Computed values

Q: What does PBEsol give for the (100) facet of calcium yttrium silver sulfide (CaYAgS3) in P21/m (21.9 Å thick film)?
A: The computed smallest direct gap is 0.841 eV.

Q: What does HSE06+D3(BJ) give for Se-site S (next to 2 Pt and 1 Sn) in tin platinum selenide (SnPtSe4) in C2/m (1 out of 24)?
A: The computed widest gap near the Fermi level is 0.843 eV and the computed gap between filled and empty levels is 0.843 eV.

Task: estimate the r2SCAN result for SnSi3C2Ge2(110) in Fmm2 (9.8 Å thick film).
Answer: ionization energy 4.8 eV

Task: estimate the PBEsol result for Cs2PbF2Cl2(100) in I4/mmm (4.9 Å thick film).
Answer: computed band gap 4.4 eV

Task: estimate the PBEsol result for Cd2ZnSeTe2 in I-4m2.
Answer: volume 30 Å³/atom

Task: estimate the PET-MAD-S 1.6 (machine-learned potential) result for a neutral Hf-on-Nb antisite in K3HfNb2O9 in P-3m1 (30-atom cell, from the pure elements).
Answer: formation energy 0.5 eV

Q: What does r2SCAN+rVV10 give for Bi-site Nb in rhombohedral Ba2BiTaO6 (1 out of 4)?
A: The net spin moment of the cell is 2 μB and the largest spin moment on one atom is 1.099 μB.

Q: What does HSE06 give for a neutral O vacancy (next to 1 Co and 1 Ge) in Sr2CoGe2O7 in P-421m (48-atom cell, from the pure elements)?
A: The formation energy is 3.6 eV.

Task: estimate the mTASK result for ZrRh3Zn2 intermetallic in P-3m1.
Answer: density of states within about 0.4 eV of the Fermi level 0.320 states/eV per atom

Q: What does DD-r2SCANH give for S-site Sb in Na2Al2SSe3 in C2 (1 out of 6)?
A: The computed gap between filled and empty levels is 2.364 eV, the net spin moment of the cell is 1 μB and the largest spin moment on one atom is 0.530 μB.

Task: estimate the PET-OMat-S+D3(BJ) (machine-learned potential) result for GaAlPSb in P2/m.
Answer: volume 25 Å³/atom

Q: What does BEEF-vdW give for a neutral Pd-site vacancy (site 1 of 3) in Fe4PtPd3 intermetallic in Cmmm (32-atom supercell, elemental reference states) (remark: doubtful: it includes the strain energy of another functional's geometry)?
A: The formation energy is 1.9 eV.

Task: estimate the rVV10 result for TaMoSe2Te2 in P3m1.
Answer: lattice constant a 3.546 Å and lattice constant c 27.20 Å

Task: estimate the PBEsol result for Ga-site Cd (site 1 of 3) in Ca2IrPd3Ga4 intermetallic in C222 (1 out of 12).
Answer: density of states within about 0.4 eV of the Fermi level 0.424 states/eV per atom

Q: What does LDA give for a neutral Ba antisite on the Li site in sodium lithium barium hydride (NaLiBa2H6) in P4/mmm (40-atom supercell, elemental reference states) (remark: doubtful: it includes the strain energy of another functional's geometry)?
A: The formation energy is 2.5 eV.

Q: What does r2SCAN give for Zn substituting for Ni (5-fold site) in Sr2MnNi3Ge4 in C222 (1 in 9)?
A: The density of states within about 0.4 eV of the Fermi level is 0.536 states/eV per atom, the spin polarisation near the Fermi level is 2.96 %, the net spin moment of the cell is 9.998 μB and the largest spin moment on one atom is 3.755 μB.

Task: estimate the PBEsol result for barium strontium aluminum oxide (BaSr2AlO) in P4/mmm.
Answer: bulk modulus 41 GPa

Q: What does HSE06 give for the (10-10) facet of strontium nickel oxide (SrNiO3) in P63mc (9.3 Å thick film)?
A: The computed band gap is 3.2 eV.

Task: estimate the r2SCAN result for Zn substituting for Ag in a sheet of Ag2HfCl6 (1 in 8).
Answer: substitution energy 0.5 eV

Task: estimate the LDA result for the (100) facet of iridium palladium germanide (IrPdGe2) in Pmn21 (10.9 Å thick film).
Answer: work function 4.9 eV

Task: estimate the PBEsol result for the (010) facet of lead tin sulfide (PbSnS3) in Pnma (7.8 Å thick film).
Answer: ionization energy 6.1 eV

Q: What does PBEsol give for Hf2TaNbCr2N6 in C2?
A: The formation energy is -1.2 eV/atom.

Q: What does HSE06 give for the (100) surface of Ba2Ag2CoO2Se2 in I4/mmm (6.0 Å film)?
A: The largest spin moment on one atom is 2.598 μB.

Task: estimate the r2SCAN result for the (110) facet of Ba2Rh intermetallic in P42/mnm (10.1 Å thick film).
Answer: mean distance to the nearest neighbour 2.897 Å, distance between the film's outermost nuclei 9.242 Å and shortest distance between two atoms 2.711 Å